Computed values

InGaZnO$_{4}$ (amorphous, low density, 5.24 g/cm³), O atom (bonded to 1 In, 1 Ga and 1 Zn at 1.86 to 2.15 Å), defect-free quenched configuration #7 | LAK on r2SCAN geometries (remark: such values missed their lab check; a learned potential made the glass) | ¹⁷O quadrupole coupling C_Q (eQV_zz/h) 3.11 MHz